DFT results

r2SCAN on r2SCAN+rVV10 geometries run on bare W(110) slab, surface W atom (bonded to H and 10 W, and to I of the adsorbate; 0.1 Å above the adsorbate-free surface's top heavy atom) beside reacted HI (split into I (on W) and H (on W)), coverage 0.88 per nm² (remark: other products may be lower) finished: ground-state Bader charge of W = 0.20 e, W Bader charge (core-hole state, incl. hole charge) = -0.37 e